## ScI2 (P-3m1), wavelength: 633, thickness: 10
PBEsol, for the best-conducting or the mean polarisation results
lowest plasmon energy (best-conducting or mean polarization): 1.59 eV
threshold energy for interband transitions to give ε″ = 1 (most conductive or averaged polarisation): 0.46 eV